Calculated properties

Calculations on the reaction Sn-O-H* + Zr(NMe2)4 → Sn-O-Zr(NMe2)3* + HNMe2 (next cycle's ligand exchange; following O-H* + SnCl4 → O-SnCl3* + HCl and then O-SnCl3* + H2O → O-SnCl2(OH)* + HCl and then O-SnCl2(OH)* + H2O → O-SnCl(OH)2* + HCl and then O-SnCl(OH)2* + H2O → O-Sn(OH)3* + HCl; the grafted Sn is bonded to one O and one OH of the surface) on α-cristobalite SiO2(101) slab with 4.9 single Si–OH groups per square nanometer of surface (computational cell spanning 1.63 nm^2) with rev-vdW-DF2//r2SCAN+rVV10 (remark: r2SCAN+rVV10 missed its lab check on barriers; no saddle was found; the barrier from the intact adsorbed state is unknown; the starting surface has a lower form) yield an overall barrier Eb (biggest climb from any state to a downstream state, up to and including desorption) of 1.19 eV.